r²SCAN predicts that the neutral point defect Se(Pb) in monoclinic Li₂PbGeS₃Se (space group Cm) (supercell size: 32 atoms, reference: pure elements) has an E_f of 2.54 eV.
HSE06 predicts that the neutral point defect V(Ge) (site 1 of 12) in monoclinic ordered Sn₀.₁₂₅Ge₀.₇₅Si₀.₁₂₅ (space group Cm) (supercell size: 32 atoms, reference: pure elements) (remark: doubtful: it includes the strain energy of another functional's geometry) has an E_f of 2.44 eV.